Q: What does MACE-MPA-0+D3(BJ) (machine-learned potential) give for K2NaRhI4Br2 (C2/m)?
A: The volume is 34.3 Å³/atom.

Q: What does MS-PBEl give for Sr2RuGa (R3m) (-0.75% biaxial strain in the (0001) plane)?
A: The volume is 33.1 Å³/atom.

Task: estimate the r2SCAN result for Ag1 Ba1 O1 S1 (Pmmm, orthorhombic).
Answer: volume 22.1 Å³/atom

Q: What does HSE06 give for Ca2 In1 Pt1 (P4/mmm, tetragonal) (remark: doubtful: it relaxed to a cell whose proportions differ from the given one's by over 8%)?
A: The volume is 25.2 Å³/atom.